First-principles data

gaseous 4-MeC6H4NH2, name: 4-methylaniline / binary-encounter-Bethe (BEB) theory on G0W0 levels//ωB97X-D3(BJ) (remark: not checked against measurements) / total ionisation cross section σ_ion for 50 eV electrons: 19.1 Å² / total ionisation cross section σ_ion for 70 eV electrons: 20.1 Å² / total ionisation cross section σ_ion for 100 eV electrons: 19.4 Å² / total ionisation cross section σ_ion for 200 eV electrons: 15.3 Å² / total ionisation cross section σ_ion for 500 eV electrons: 8.91 Å² / total ionisation cross section σ_ion for 1000 eV electrons: 5.39 Å²
gaseous Sn(dmamp), name: (1-dimethylamino-2-methyl-2-propoxo)tin / binary-encounter-Bethe (BEB) theory on G0W0 levels//ωB97X-D3(BJ) (remark: not checked against measurements) / total ionisation cross section σ_ion for 50 eV electrons: 25.3 Å² / total ionisation cross section σ_ion for 70 eV electrons: 26.4 Å² / total ionisation cross section σ_ion for 100 eV electrons: 25.3 Å² / total ionisation cross section σ_ion for 200 eV electrons: 19.8 Å² / total ionisation cross section σ_ion for 500 eV electrons: 11.5 Å² / total ionisation cross section σ_ion for 1000 eV electrons: 6.93 Å²